Crystal & Symmetry & Theory & Mean bond length between the Mo site and its 11 nearest neighbours [Å] \\
\hline
Mo$_{2}$Zr$_{2}$Si$_{3}$Ge & Pm & GGA-PBE & 2.840 \\